Calculated properties

formula; space group; case; theory; distance from the Cd atom to its nearest neighbour, O (charge +3) [Å]; displacement of the Cd atom from the lattice site (charge +3) [Å]; distance from the Cd atom to its nearest neighbour, O (charge +2) [Å]; displacement of the Cd atom from the lattice site (charge +2) [Å]; distance from the Cd atom to its nearest neighbour, O (charge +1) [Å]; displacement of the Cd atom from the lattice site (charge +1) [Å]
B-Ta2O5; C2/c; Cd on Ta's site; HSE; 2.08; 0.17; 2.09; 0.36; 2.12; 0.19